First-principles data

[transition-state theory on r2SCAN+rVV10] fluorinated silicate glass (SiOF) containing 7 at.% F (Si36F8O68 cell), one NH3 molecule, at one cell's bottleneck, in a ring of 10 Si and 10 O atoms, centred 2.28 Å from the nearest atom of the undisturbed glass, closest contact H to O 2.07 Å (remark: not checked against measurements; the glass is a bond-switching model; may hold only below about 10^5 Pa; uncertain by an order of magnitude or more; a real film may be far more permeable): log10 of the permeability in mol/(m s Pa) (that cell's, dilute gas, 25 °C) = -18.2